With PET-MAD-S 1.6 (machine-learned potential), we obtain for Ta2WMo2 (space group Fmm2) a bulk modulus B of 181 GPa.

Calculations on a neutral hydrogen interstitial defect in WMo3S6Te2 (space group Pm, #6) (24-atom simulation cell, with respect to the elemental phases) with r2SCAN+rVV10 yield an E_f of 1.28 eV.

With HSEsol, we obtain for an AuCu3-type UIr3(111) slab (11.6 Å slab) (remark: doubtful: it includes the strain energy of another functional's geometry) a surface energy of 2.59 J/m2.

With SOGGA11, we obtain for a cadmium-on-indium substitution in InGa5Sb6 (space group P1, #1) (on 1 of 4 sublattice sites) (remark: doubtful: it includes the strain energy of another functional's geometry) a substitution energy E_sub of 0.24 eV.

With DFT (PBEsol), we obtain for a neutral B interstitial in MgLa2CBi (space group P4/mmm) (40-atom cell) an electronic DOS in a window of about ±0.4 eV centered on the Fermi energy of 0.466 states/eV per atom.

Calculations on a BaSe2S(100) slab (space group P-421m, #113) (10.6 Å slab) with DFT (PBEsol) yield a surface energy of 0.39 J/m2.

Calculations on Ti2NbAl9 (space group Immm) with r2SCAN meta-GGA yield a volume per atom of 15.7 Å³/atom.

With DFT (PBEsol), we obtain for MgIrP (space group Pnma, #62) a volume per atom of 14.7 Å³/atom.

With DFT (PBEsol), we obtain for a potassium-on-barium substitution in Ba4As (space group I4/m, #87) (on 1 of 20 sublattice sites) a substitution energy E_sub of 0.39 eV.

Calculations on a silver-on-nickel substitution in NiZnAs (space group F-43m, #216) (on 1 of 8 sublattice sites) with r2SCAN meta-GGA yield an electronic DOS in a window of about ±0.4 eV centered on the Fermi energy of 0.359 states/eV per atom.

Calculations on BaCaMnCoO5 (space group I4/mmm, #139) with HSE06 hybrid DFT yield a largest local magnetic moment (spin contribution) of 3.494 μ_B.

Calculations on the (100) surface of CoAgAl (space group I4mm) (8.7 Å film) with r2SCAN meta-GGA yield an electronic DOS in a window of about ±0.2 eV centered on the Fermi energy of 0.534 states/eV per atom, a spin polarization near the Fermi level of -22.82 % and a largest local magnetic moment (spin contribution) of 1.859 μ_B.